DFT results

compound; symmetry; case; method; remark; result
Fe6GaMn; P-6m2, No. 187; neutral Ga on the Fe site (site 2 of 2), supercell of 24 atoms; r2SCAN; -; "density of states within about 0.4 eV of the Fermi level 0.645 states/eV per atom; spin polarisation near the Fermi level -48.71 %; net spin moment of the cell 57.34 μB; largest spin moment on one atom 3.832 μB"
Co2CuNbTa2; I4/mmm, No. 139; -; r2SCAN; -; "density of states within about 0.4 eV of the Fermi level 0.958 states/eV per atom; energy of mixing from Ta3Co2Cu and Nb3Co2Cu in the P4/mmm structure -5.844 meV/atom"
CdBr2 (cadmium bromide); -; Tl-for-Cd substitution in a sheet, 1 of 12 replaced; HSE06; -; substitution energy 1.6 eV
Na2RbSe4Ta; I-42m, No. 121; -; PBEsol; -; lowest optical phonon at the zone centre (negative if imaginary) 40.50 cm⁻¹
Zr6CN2; P-31m; neutral C interstitial, 27-atom cell, from the pure elements; LDA; doubtful: it includes the strain energy of another functional's geometry; defect formation energy -2.2 eV
NiZn4Zr5 (101) surface; P4/mmm, No. 123; t_film = 9.6 Å; HSE06; doubtful: it includes the strain energy of another functional's geometry; surface energy 1.8 J/m2
AuPt4; -; thin film exposing the (101) face, approximately 10 Å thick, {531} in cubic notation; r2SCAN; -; calculated band gap 0.0 eV
CeMnSi; P4/nmm, No. 129; Ga-for-Si substitution, 1 of 8 replaced; r2SCAN; -; density of states within about 0.4 eV of the Fermi level 1.696 states/eV per atom
B2GeV5; I4/mcm, No. 140; -; r2SCAN+rVV10; -; density of states within about 0.4 eV of the Fermi level 0.433 states/eV per atom
TiSn2O6; P42/mnm; F substituting for O (site 2 of 2), 1 in 24; SOGGA11; doubtful: it includes the strain energy of another functional's geometry; substitution energy -0.1 eV
BaO4Ru; I41/a, No. 88; -; HSE06; not the ground state; net moment 0.3 μB/atom
Al2AuSc3 (110) surface; P4/mmm, No. 123; t_film = 12.0 Å; r2SCAN; -; density of states within about 0.2 eV of the Fermi level 0.730 states/eV per atom